[LAK with a full core hole on r2SCAN geometries] a-InGaZnO4 model prepared by cooling at 3 K/ps, O atom (neighbours Zn at 1.88 Å (which has 4 O), Ga at 1.91 Å (5 O), In at 2.09 Å (6 O)), defect-free, quenched sample 3, 1 eV broadening, energy scale calibrated to ZnO's measured peak (remark: such values missed their lab check; a learned potential made the glass): onset of the O K-edge absorption (where the cross-section reaches 0.25 Mb) = 531.86 eV, centroid of the O K-edge absorption (over 528 to 548 eV) = 538.53 eV, peak energy of the O K-edge absorption (1st of 2 peaks) = 533.7 eV, peak energy of the O K-edge absorption (2nd of 2 peaks) = 536.2 eV